Sc18Mo2SeO36 in P-3, (0001) face
functional: DFT (r2SCAN)
E_vac − E_VBM: 6.99 eV

Hg2NpO4 in C2/c
functional: r2SCAN+rVV10
ΔEf: -1.80 eV per atom

Rh2WO6 in P42/mnm, (211) face
functional: DFT (r2SCAN)
work function φ: 5.64 eV

Sr2Cd3 in Cmcm
functional: DFT (r2SCAN)
bulk elastic modulus: 28 GPa